| formula | symmetry | method | average electron effective mass [m₀] |
|---|---|---|---|
| Ga2CoIO8 | Cmmm | DFT (r2SCAN) | 0.52 |
| MgSeO3 (magnesium selenite) | Pnma | DFT (r2SCAN) | 1.50 |
| AlYGeO5 | Pbam | DFT (r2SCAN) | 0.52 |
| Na3IBr2 | Immm | r²SCAN+rVV10 | 0.32 |
| BiAg2Na4P | Amm2 | DFT (r2SCAN) | 0.33 |
| Na2MgMoO4 | P2/m | r²SCAN+U | 5.50 |
| Rb3HoP2O8 | P-3m1 | DFT (r2SCAN) | 0.47 |
| AuCs4BrF2 | I4/mmm | r²SCAN+rVV10 | 0.67 |
| Cs2OsH7 | C2/c | DFT (r2SCAN) | 17.00 |
| KRbCs4Sb2 | P-6m2 | r²SCAN+rVV10 | 0.22 |
| MgNpO4 | Cmmm | DFT (r2SCAN) | 4.20 |
| C9H15NO7S | P1 | r²SCAN+rVV10 | 1.20 |